First-principles data

When the reaction Al(OCH3)* + 2 F* → Al vacancy + AlF2(OCH3)(g) at a top Al atom (originally bonded to 2 O and 2 F) on amorphous Al<sub>2</sub>O<sub>3</sub> with 7.2×10¹⁴ F atoms/cm² (1.11 nm² supercell) is calculated with r2SCAN+rVV10 (remark: not checked against measurements; one patch of a glass that a learned potential made; the surface is metastable, as it has a lower form), the desorption energy of the etch product is 3.72 eV.